Simulation summary

* Hf(SO4)2 [Pnma]: HSE computed E$_{gap}$ 6.25 eV
* CaMo$_5$O$_8$ [P2$_1$/c, no. 14]: HSE computed E$_{gap}$ 0.75 eV